Calculated properties

1. baddeleyite (zirconia), defect pair of an aluminum atom occupying a zirconium lattice site and a scandium atom occupying a zirconium lattice site: r2SCAN metastable transition level ε(−/2−) measured from the VBM 0.54 eV
2. monoclinic hafnium oxide, defect pair of a tin atom occupying a hafnium lattice site and the oxygen self-interstitial: r2SCAN metastable acceptor ionization energy (0/−) 1.91 eV, metastable transition level ε(−/2−) measured from the VBM 1.33 eV, metastable transition level ε(2−/3−) measured from the VBM 4.23 eV